First-principles data

| Formula | Symmetry | System | Functional | Result |
|---|---|---|---|---|
| monoclinic Sn4Ga2In5 | #12 | 119Sn Mössbauer resonance | DFT-r2SCAN | mean isomer shift δ with respect to CaSnO3 or SnO2 2.65 mm/s |
| tetragonal Ga4Au3PdCa2 | #115 | - | DFT-r2SCAN | Pd 4d electron count per atom (filled states) 9.4; occupied Pd 4d band center relative to the Fermi level -3.23 eV; Au 5d electron count per atom (filled states) 9.6; occupied Au 5d band center relative to the Fermi level -5.33 eV; Ga 4s electron count per atom (filled states) 1.4; occupied Ga 4s band center relative to the Fermi level -6.54 eV |